Calculated properties

| formula | symmetry | system | theory | remark | result |
|---|---|---|---|---|---|
| Pt<sub>2</sub>GeSi | - | film with its surfaces parallel to the (100) planes, roughly 7 angstroms thick, using the ordered phase's crystallographic axes | LDA | - | density of electronic states g(E) within roughly 0.2 eV on either side of the Fermi level 0.413 states/eV per atom |
| GeSiN<sub>2</sub>O | P2<sub>1</sub>, #4 | (100) face, 9.6 Å thick film | LDA | doubtful: it includes the strain energy of another functional's geometry | surface energy 1.84 J/m² |
| Cs2CuNbSe4 | Fddd | (100) surface, 7.1 Å film | PBEsol | - | ⟨d<sub>NN</sub>⟩ 2.651 angstrom; height difference between the highest and lowest nuclei in the film 6.101 angstrom; minimum nearest-neighbour distance 2.274 angstrom |
| GaAl<sub>3</sub>As<sub>3</sub>Sb | Cm, #8 | (010) face, 6.1 Å thick film | PBE0@PBE | doubtful: the step to a band edge, which was taken from another method's bands, may not hold here | electron affinity 4.50 eV |
| NbP | I4<sub>1</sub>md, #109 | (110) face, 10.6 Å thick film | PBE | - | ⟨d<sub>NN</sub>⟩ 2.489 angstrom; height difference between the highest and lowest nuclei in the film 9.563 angstrom; minimum nearest-neighbour distance 2.388 angstrom |
| HfZrO<sub>4</sub> | P2<sub>1</sub>, #4 | - | PBEsol | - | calculated direct band gap 4.024 eV |
| CdCl2 | R-3m | sheet, 2 layers | rVV10 | - | cleaving energy 0.26 J/m² |
| Y<sub>2</sub>AlSi<sub>2</sub> | C2/m, #12 | V<sub>Y</sub><sup>0</sup>, biaxially strained by +1.5% in the (001) plane, supercell of 35 atoms, pure-element chemical potentials | MACE-MPA-0 (machine-learned potential) | - | E<sub>f</sub> 3.15 eV |
| FeB-type HfSi | Pnma, #62 | (010) face, 5.6 Å thick film | PBEsol | - | ⟨d<sub>NN</sub>⟩ 2.520 angstrom; height difference between the highest and lowest nuclei in the film 3.968 angstrom; minimum nearest-neighbour distance 2.410 angstrom |
| Mg<sub>4</sub>TeSe<sub>3</sub> | R3m, #160 | (11-20) face, 10.8 Å thick film | HSE06 | - | calculated energy gap 2.99 eV |
| Li2AgAl3O6 | C2/m | neutral O vacancy (site 3 of 3), 36-atom cell, from the pure elements | revPBE | doubtful: it includes the strain energy of another functional's geometry | E<sub>f</sub> 6.60 eV |
| CaNiZnP<sub>2</sub> | I-4m2, #119 | Fe<sub>Ni</sub>, 1 in every 5 substituted | r²SCAN | - | density of electronic states g(E) within roughly 0.4 eV on either side of the Fermi level 0.366 states/eV per atom; spin polarization near the Fermi level 8.42 %; net μ<sub>spin</sub> per cell 2.155 Bohr magnetons; maximum spin magnetic moment on a single atom 2.228 Bohr magnetons |
| Mg<sub>5</sub>S<sub>4</sub>Te | I-4m2, #119 | (100) face, 6.2 Å thick film | LDA | - | IP 5.11 eV |
| NiAl | C2/m, #12 | (100) face, 16.0 Å thick film | r²SCAN | - | density of electronic states g(E) within roughly 0.2 eV on either side of the Fermi level 0.547 states/eV per atom |
| orthorhombic MoO<sub>3</sub> | - | - | rev-vdW-DF2 | - | conduction-band effective mass 0.94 m₀ |
| W2S3Se | P3m1 | N substituting for S (site 2 of 3), 1 in 12 | PBE+D3(BJ) | doubtful | net μ<sub>spin</sub> per cell 0.117 Bohr magnetons; maximum spin magnetic moment on a single atom 0.017 Bohr magnetons |